At the ωB97M-V//ωB97X-D3(BJ) level, gaseous SiBr2I (name: dibromoiodosilyl radical) shows a proportion of Si 3p character in the vertically ionised molecular orbital of 30 %, a proportion of Br 4p character in the vertically ionised molecular orbital of 27 %, a proportion of Si 3s character in the vertically ionised molecular orbital of 21 %, a proportion of I 5p character in the vertically ionised molecular orbital of 19 % and an RMS radius of the orbital vacated by vertical ionization of 2.2 angstrom.
According to ωB97M-V//ωB97X-D3(BJ), gaseous SiEt(NMe2)2 (name: bis(dimethylamido)(ethyl)silicon) has a proportion of Si 3p character in the vertically ionised molecular orbital of 45 %, a proportion of N 2p character in the vertically ionised molecular orbital of 20 %, a proportion of Si 3s character in the vertically ionised molecular orbital of 14 %, a proportion of C 2p character in the vertically ionised molecular orbital of 10 %, a proportion of H 1s character in the vertically ionised molecular orbital of 5 % and an RMS radius of the orbital vacated by vertical ionization of 1.9 angstrom.
At the ωB97M-V//ωB97X-D3(BJ) level, gaseous Si2H3 (name: disilenyl radical) shows a proportion of Si 3p character in the vertically ionised molecular orbital of 94 %, a proportion of the orbital losing an electron on vertical ionization that is not described by the free atoms' occupied shells of 6 % and an RMS radius of the orbital vacated by vertical ionization of 1.8 angstrom.
According to ωB97M-V//ωB97X-D3(BJ), gaseous SiMeI2 (name: diiodo(methyl)silicon) has a proportion of Si 3p character in the vertically ionised molecular orbital of 41 %, a proportion of I 5p character in the vertically ionised molecular orbital of 33 %, a proportion of Si 3s character in the vertically ionised molecular orbital of 16 %, a proportion of C 2p character in the vertically ionised molecular orbital of 4 % and an RMS radius of the orbital vacated by vertical ionization of 2.1 angstrom.